First-principles data

With DFT-r2SCAN, we obtain for Ca3Cu3ZnGa [Cmc2_1, no. 36] a density ρ of 4.50 g/cm³, a decomposition energy (negative if stable) of 32 meV per atom, a cohesive energy per atom of 3.02 eV per atom and an electronic DOS g(EF) of 0.54 per eV per atom.
With DFT-PBE, we obtain for MgPtB [P2_13, no. 198] (treated as non-magnetic) a density ρ of 8.67 g/cm³, a cohesive energy per atom of 4.76 eV per atom and an electronic DOS g(EF) of 0.50 per eV per atom.
With DFT-r2SCAN, we obtain for Ni9ZnAs2 [I4/mmm, no. 139] a density ρ of 9.23 g/cm³, a decomposition energy (negative if stable) of 63 meV per atom, a cohesive energy per atom of 4.20 eV per atom and an electronic DOS g(EF) of 0.60 per eV per atom.
Calculations on Sr2CrOsO6 [Fm-3m, no. 225] with DFT-r2SCAN yield a density ρ of 7.18 g/cm³ and a cohesive energy per atom of 5.65 eV per atom.
Calculations on Y2MnCrO6 [P2_1/c, no. 14] with DFT-r2SCAN yield a density ρ of 5.73 g/cm³, a decomposition energy (negative if stable) of 24 meV per atom and a cohesive energy per atom of 6.30 eV per atom.
With r2SCAN+U, we obtain for Ca2CdWO6 [P-31c, no. 163] a density ρ of 5.57 g/cm³ and a decomposition energy (negative if stable) of 81 meV per atom.
With r2SCAN+rVV10, we obtain for Cs3CdBrCl4 [I4/mcm, no. 140] a density ρ of 3.80 g/cm³ and a cohesive energy per atom of 3.15 eV per atom.
Calculations on PbBiTe2Br [P6_3mc, no. 186] with r2SCAN+rVV10 yield a density ρ of 7.08 g/cm³, a decomposition energy (negative if stable) of 24 meV per atom and a cohesive energy per atom of 2.95 eV per atom.
With r2SCAN+U, we obtain for CsFeF4 [I41/a] a density ρ of 3.59 g/cm³.
Calculations on pseudo-hollandite TlCr5S8 with DFT-r2SCAN yield a density ρ of 4.61 g/cm³, a decomposition energy (negative if stable) of -7 meV per atom and a cohesive energy per atom of 4.10 eV per atom.
With DFT-PBE, we obtain for BeMnSiO4 [Pc] a density ρ of 3.33 g/cm³, a decomposition energy (negative if stable) of 37 meV per atom and a cohesive energy per atom of 5.87 eV per atom.
With DFT-r2SCAN, we obtain for rubidium auride oxide [R-3c, no. 167] a density ρ of 4.68 g/cm³, a decomposition energy (negative if stable) of 11 meV per atom and a cohesive energy per atom of 2.45 eV per atom.
With r2SCAN+rVV10, we obtain for KPbP [P63mc] a density ρ of 5.01 g/cm³, a decomposition energy (negative if stable) of 5 meV per atom and a cohesive energy per atom of 2.92 eV per atom.
Calculations on bismuth(III) telluride [Pnma, no. 62] with DFT-PBE yield a density ρ of 7.02 g/cm³, a decomposition energy (negative if stable) of 48 meV per atom and a cohesive energy per atom of 2.65 eV per atom. Experiment gives Bi2Te3 (R-3m) a cohesive energy of 2.34 eV per atom (heats of formation). Experiment gives Bi2Te3 (rhombohedral, R-3m) a density of 7.7 g/cm³ (293 K).
With DFT-r2SCAN, we obtain for silver trifluoride [R-3c, no. 167] a density ρ of 4.50 g/cm³ and a decomposition energy (negative if stable) of -40 meV per atom.
With DFT-PBE, we obtain for BaCaP2S6 [P2_1, no. 4] a density ρ of 2.88 g/cm³, a decomposition energy (negative if stable) of 8 meV per atom and a cohesive energy per atom of 4.04 eV per atom.
Calculations on CeThN2 [I41/amd] (no spin) with DFT-r2SCAN yield a density ρ of 9.94 g/cm³, a cohesive energy per atom of 6.59 eV per atom and an electronic DOS g(EF) of 0.93 per eV per atom.
Calculations on TiW4C5 [R-3m, no. 166] with DFT-r2SCAN yield a density ρ of 13.68 g/cm³, a decomposition energy (negative if stable) of 27 meV per atom, a cohesive energy per atom of 7.78 eV per atom and an electronic DOS g(EF) of 0.19 per eV per atom.
With DFT-PBE, we obtain for Sc2TiPdPt4 [P4/mmm, no. 123] a density ρ of 13.00 g/cm³, a cohesive energy per atom of 5.93 eV per atom and an electronic DOS g(EF) of 0.65 per eV per atom.
Calculations on alpha-quartz germanium oxide [P3_121, no. 152] with DFT-r2SCAN yield a density ρ of 4.26 g/cm³, a decomposition energy (negative if stable) of 58 meV per atom and a cohesive energy per atom of 4.95 eV per atom. When GeO2 (P3121) is measured, the density is 4.2797 g/cm³ (quartz form, X-ray) and the cohesive energy is 4.9094 eV per atom (hexagonal, 0 K).
With DFT-r2SCAN, we obtain for V4C3N [Pm-3m, no. 221] a density ρ of 5.93 g/cm³, a decomposition energy (negative if stable) of 93 meV per atom, a cohesive energy per atom of 6.49 eV per atom and an electronic DOS g(EF) of 0.40 per eV per atom.
Calculations on Rb2VF4 [I4/mmm, no. 139] with r2SCAN+U yield a density ρ of 4.10 g/cm³ and a decomposition energy (negative if stable) of -7 meV per atom.
Calculations on Cs2NiO3 [Cmcm, no. 63] with r2SCAN+U yield a density ρ of 4.63 g/cm³.
With DFT-r2SCAN, we obtain for Ra2BiPaO6 [C2/m, no. 12] a density ρ of 9.10 g/cm³, a decomposition energy (negative if stable) of -11 meV per atom and a cohesive energy per atom of 5.78 eV per atom.